Computed values

ordered Mg0.2Cd0.8Se [I-4m2]
functional: MACE-MPA-0 (machine-learned potential)
bulk modulus B: 40 GPa

Cd2Hg2Mg3ZnSe8 [Cm]
functional: PET-MAD-S 1.6 (machine-learned potential)
bulk modulus B: 49 GPa

In3NPSb [P3m1]
functional: PET-OMAD-S (machine-learned potential)
bulk modulus B: 63 GPa

MgMn6AlGa2As3 [P-6m2]
functional: PET-OMat-S (machine-learned potential)
bulk modulus B: 116 GPa

Ru3Rh [Pm-3m]
functional: r2SCAN
bulk modulus B: 323 GPa

Nb2GeS [Imm2]
functional: PET-OMat-S (machine-learned potential)
bulk modulus B: 162 GPa

Hf5Zr2N7 [R-3m]
functional: PET-OMAD-S (machine-learned potential)
bulk modulus B: 257 GPa

spinel cadmium chromium sulfide [Fd-3m]
functional: r2SCAN+rVV10
bulk modulus B: 93 GPa

Cu6PtNi [P-6m2]
functional: PET-OMat-S (machine-learned potential)
bulk modulus B: 160 GPa

Y2AsPO8 [I-4m2]
functional: SevenNet-l3i5 (machine-learned potential)
bulk modulus B: 128 GPa

Na4Mg2Se3S [Fmm2]
functional: PBEsol
bulk modulus B: 25 GPa

Ti2TaNbSi8 [C222]
functional: PET-OMat-S (machine-learned potential)
bulk modulus B: 159 GPa

ordered LuSe0.5S0.5 [P4/mmm]
functional: PBE+D3(BJ)
bulk modulus B: 102 GPa

RuIr2NiAl4 [Pmmm]
functional: PBEsol
bulk modulus B: 221 GPa

L12 AgAu3 [Pm-3m]
functional: PBEsol
bulk modulus B: 161 GPa

ZrFe6Si6 [P6/mmm]
functional: MACE-MPA-0 (machine-learned potential)
remark: not the ground state
bulk modulus B: 165 GPa